Simulation summary

Within B2GP-PLYP-D3(BJ)//ωB97X-D3(BJ), gaseous BCl(OH)2 (name: chlorodihydroxyborane) (remark: not checked against measurements) is found to have a vertical ionization energy of 12.07 eV and an ionization energy (adiabatic) of 11.36 eV. Within r²SCAN, oxygen vacancy in amorphous In–Ga–Zn–O (In:Ga:Zn = 3:2:1) (site-averaged) (remark: a learned potential made the glass; not checked against measurements; the RPA puts such levels lower in energy; some of its traps are shallow in r2SCAN, and may ionise in a larger cell) is found to have a (2+/0) transition level below the conduction band of -0.44 eV, a (+2/0) charge transition level below the conduction band minimum, after any downhill hop in each charge state of -0.63 eV and a +2/0 charge transition level below the conduction-band edge, without any site change between charge states of -0.31 eV.